Calculations on the intermediate formed during Sn–O scission of Sn(OH)$_3$-OSn(OH)$_3$ (SnO$_2$ model cluster) by H$_2$PO$_4$⁻ in water (3 further explicit waters, etchant at 1 mol/L, a path on which the metal first binds the new group; at this point: with the bond whole and a new group other than water on the metal) with ωB97M-V/SMD//B3LYP-D4 yield a Wiberg bond index of the Sn–O bond to the leaving group of 0.37, a charge of the central Sn in Knizia's intrinsic atomic orbital scheme of 1.95 e and an IAO partial charge of the leaving oxygen atom of -0.85 e.
With ωB97M-V/SMD//B3LYP-D4, we obtain for the first transition state in the aqueous cleavage of the Sn-O bond of Sn(OH)3-OZn(OH)(H2O)2 (a cluster model of an oxide of In, Ga, Zn or Sn, such as IGZO or ITO) by HF with H3O⁺ (3 further explicit waters, etchant at 1 mol/L, its parts already together, a path on which the metal first binds the new group; at this point: Sn-F forms) a Wiberg bond index of the Sn–O bond to the leaving group of 0.58, a charge of the central Sn in Knizia's intrinsic atomic orbital scheme of 1.97 e, an IAO partial charge of the leaving oxygen atom of -0.96 e and a Wiberg index for the partially formed Sn-F bond of 0.07.
With ωB97M-V/SMD//B3LYP-D4, we obtain for the initial intermediate in aqueous-phase Sn–O bond breaking by HF$_2$⁻ in the Sn(OH)$_3$–OSn(OH)$_3$ cluster model of SnO$_2$ (1 further explicit water, etchant at 1 mol/L, a path on which the metal first binds the new group; at this point: with the bond whole and a new group other than water on the metal) a Wiberg bond index of the Sn–O bond to the leaving group of 0.48, a charge of the central Sn in Knizia's intrinsic atomic orbital scheme of 2.00 e, an IAO partial charge of the leaving oxygen atom of -0.98 e and a Wiberg bond order of the new Sn–F bond of 0.45.
Calculations on the second transition state in the aqueous cleavage of the Sn-O bond of Sn(OH)3-OSn(OH)2CH3 (a cluster model of a tin-oxo resist) by HF (3 further explicit waters, etchant at 1 mol/L, a path on which the metal first binds the new group; at this point: H transfer) with ωB97M-V/SMD//B3LYP-D4 yield a Wiberg bond index of the Sn–O bond to the leaving group of 0.48, a charge of the central Sn in Knizia's intrinsic atomic orbital scheme of 1.96 e and an IAO partial charge of the leaving oxygen atom of -0.96 e.
Calculations on the first transition state in the aqueous cleavage of the Sn-O bond of Sn(OH)3-OZn(OH)(H2O)2 (a cluster model of an oxide of In, Ga, Zn or Sn, such as IGZO or ITO) by F⁻ (3 further explicit waters, etchant at 1 mol/L, a path on which the metal first binds the new group; at this point: Sn-F forms) with ωB97M-V/SMD//B3LYP-D4 yield a Wiberg bond index of the Sn–O bond to the leaving group of 0.47, a charge of the central Sn in Knizia's intrinsic atomic orbital scheme of 1.95 e, an IAO partial charge of the leaving oxygen atom of -0.98 e and a Wiberg index for the partially formed Sn-F bond of 0.06.
With ωB97M-V/SMD//B3LYP-D4, we obtain for the first transition state in the aqueous cleavage of the Sn-O bond of Sn(CH3)(OH)2-OSn(OH)2CH3 (a cluster model of a tin-oxo resist) by two HF (3 further explicit waters, etchant at 1 mol/L, its parts already together, a path on which the metal first binds the new group; at this point: Sn-F forms) a Wiberg bond index of the Sn–O bond to the leaving group of 0.50, a charge of the central Sn in Knizia's intrinsic atomic orbital scheme of 1.88 e, an IAO partial charge of the leaving oxygen atom of -0.86 e and a Wiberg index for the partially formed Sn-F bond of 0.05.
Calculations on the first TS of the aqueous Sn(OH)$_3$-OSn(OH)$_3$ + HF reaction (Sn-O bond breaking, cluster model of SnO$_2$) (2 further explicit waters, etchant at 1 mol/L, a path on which the metal first binds the new group; at this point: Sn-F forms and H transfer) with ωB97M-V/SMD//B3LYP-D4 yield a Wiberg bond index of the Sn–O bond to the leaving group of 0.47, a charge of the central Sn in Knizia's intrinsic atomic orbital scheme of 1.99 e, an IAO partial charge of the leaving oxygen atom of -0.84 e and a Wiberg index for the partially formed Sn-F bond of 0.07.
Calculations on the second intermediate in the aqueous cleavage of the Sn-O bond of Sn(OH)3-OZn(OH)(H2O)2 (a cluster model of an oxide of In, Ga, Zn or Sn, such as IGZO or ITO) by H2O2 (keeping its O-O bond) (3 further explicit waters, etchant at 1 mol/L, a path on which the metal first binds the new group; at this point: with the bond whole and a new group other than water on the metal) with ωB97M-V/SMD//B3LYP-D4 yield a Wiberg bond index of the Sn–O bond to the leaving group of 0.19, a charge of the central Sn in Knizia's intrinsic atomic orbital scheme of 1.93 e and an IAO partial charge of the leaving oxygen atom of -0.80 e.